Q: What does r2SCAN + spin-orbit coupling give for Ba2ScAsO6 (space group Fm-3m)?
A: The VB split-off energy is 0.018 eV, the spin splitting ΔE_VB is 0.00 meV, the VB spin-splitting coefficient α is 0.00 eV Å, the energy separation of the spin-split conduction bands is 0.00 meV and the conduction-band spin-splitting constant α is 0.00 eV Å.

Task: estimate the r2SCAN meta-GGA result for Sc2NiSn (space group P21/m, monoclinic).
Answer: Sc–Ni nearest-neighbor distance 2.72 Å and Ni–Sn nearest-neighbor distance 2.73 Å

Q: What does r2SCAN+rVV10 give for CsRb2InI4 (space group P2/m, monoclinic)?
A: The a-axis hole effective mass is 2.8 m_0, the b-axis hole mass m_h,b is 4.0 m_0 and the effective mass of holes along c* is 8.9 m_0.

Task: estimate the r2SCAN meta-GGA result for ordered In0.5Al0.5 (space group P21/m, monoclinic).
Answer: R at λ = 450 nm 93 %, R at λ = 550 nm 91 %, R at λ = 633 nm 91 % and R at λ = 650 nm 90 %

Task: estimate the r2SCAN meta-GGA result for Ba2Zn15Al2 (space group R-3m, rhombohedral).
Answer: magnitude of e²qQ/h at the Al site 5.98 MHz and Al NQR frequency ν_NQR (highest line) 1.79 MHz

Q: What does r2SCAN meta-GGA give for BaCoNiAs2 (space group I-4m2)?
A: The maximum spin moment within an atomic sphere is 1.58 μB.

Q: What does r2SCAN+rVV10 give for In2BiSe (space group I41/amd, tetragonal)?
A: The mean atomic volume is 27.4 Å3/atom.

Q: What does r2SCAN meta-GGA give for Ti4Fe5Ga (space group P4/mmm, tetragonal)?
A: The d(log moment)/d(log volume) is 14.4 and the bulk modulus B is 174 GPa.

Task: estimate the r2SCAN meta-GGA result for Th4Pt3Au (space group Imm2, orthorhombic).
Answer: Th–Pt nearest-neighbor distance 2.97 Å and Pt–Au nearest-neighbor distance 3.08 Å

Q: What does r2SCAN+rVV10 shifted to the HSE06 gap give for Ba4P2O (space group I4/mmm, tetragonal)?
A: The n_o(589 nm) is 3.04 and the refractive index n in the crystallographic c direction at λ = 589 nm is 3.14.

Q: What does r2SCAN meta-GGA give for Nb9Te8 (space group P1)?
A: The N(E_F) including spin-orbit coupling is 0.50 per eV per atom.

Task: estimate the r2SCAN+rVV10 shifted to the HSE06 gap result for BaCdSn2F8 (space group P2/m, monoclinic).
Answer: refractive index in the long-wavelength limit 1.76, electronic contribution to the dielectric constant 3.11, refractive index at a wavelength of 589 nm 1.81, birefringence Δn at long wavelengths 0.178, 589 nm birefringence 0.239 and Abbe number (ν_d) 20

Task: estimate the r2SCAN+rVV10 result for Mg2Ga2S5 (space group P-3m1).
Answer: energy separation ΔE to the next valence band 0.00 eV

Q: What does r2SCAN meta-GGA give for BeAs2 (space group P21/c, monoclinic)?
A: The 4s orbital population per As atom (occupied states) is 1.4, the centroid of the occupied As 4s PDOS (E_VBM = 0) is -10.97 eV, the 4p orbital population per As atom (occupied states) is 3.3 and the centroid of the occupied As 4p PDOS (E_VBM = 0) is -3.20 eV.

Task: estimate the r2SCAN meta-GGA result for CoPt5 (space group Cmmm, orthorhombic).
Answer: Co-site V_zz -2.32 ×10²¹ V/m², η of the EFG at Co 0.84, magnitude of e²qQ/h at the Co site 23.6 MHz and Co NQR frequency ν_NQR (highest line) 4.67 MHz

Task: estimate the r2SCAN meta-GGA result for Sc5Ni4Ag (space group P4/mmm, tetragonal).
Answer: ⟨V_Bader⟩(Sc) 11.1 Å3, ⟨V_Bader⟩(Ni) 20.8 Å3 and ⟨V_Bader⟩(Ag) 25.4 Å3

Task: estimate the r2SCAN meta-GGA result for La2Rh3PtP4 (space group P-4m2, tetragonal) (remark: metallic, and in good metals electrons carry most of the heat).
Answer: bulk-to-shear modulus ratio 2.47, P-wave velocity V_P 5.28 km/s, v_t 2.71 km/s, average sound velocity 3.03 km/s, characteristic Debye temperature Θ 350 K and theoretical minimum κ_L 0.89 W/mK

Task: estimate the r2SCAN meta-GGA result for Ca2IrCuAl (space group Imm2).
Answer: width of the hyperbolic region 0.00 eV and mean interband ε″ (800–2500 nm) 27

Q: What does r2SCAN meta-GGA give for Ta5Rh4Pd (space group P4/mmm)?
A: The ω_p is 6.20 eV, the square root of the mean-square Fermi velocity is 5.68 ×10⁵ m/s, the resistivity–mean free path product (ρλ) is 7.62 ×10⁻¹⁶ Ω m², the ħω_p,min is 5.21 eV, the plasma frequency along the direction where it is highest is 6.64 eV and the figure of merit ρλ along the optimal transport axis is 6.68 ×10⁻¹⁶ Ω m².

Q: What does r2SCAN meta-GGA give for La2Au4InSn3 (space group P-4m2, tetragonal)?
A: The R at λ = 450 nm is 54 %, the R at λ = 550 nm is 54 %, the R at λ = 633 nm is 57 % and the R at λ = 650 nm is 57 %.

Q: What does r2SCAN+rVV10 give for NaPu5Br12 (space group C2/m, monoclinic)?
A: The Pu–Br nearest-neighbor distance is 2.96 Å and the Na–Br nearest-neighbor distance is 2.98 Å.

Q: What does r2SCAN meta-GGA give for Pd3Pt3Al2 (space group Pmmm, orthorhombic)?
A: The average net Bader charge per Pd atom is -0.39 e, the average net Bader charge per Pt atom is -0.94 e and the average net Bader charge per Al atom is 2.00 e.

Q: What does r2SCAN+U+rVV10 give for MnThBr6 (space group P-31m, trigonal)?
A: The Mn–Br nearest-neighbor distance is 2.71 Å and the Th–Br nearest-neighbor distance is 2.85 Å.

Task: estimate the r2SCAN+rVV10 result for Cs3Ag3As2 (space group R-3m, rhombohedral).
Answer: average electron effective mass 0.43 m_0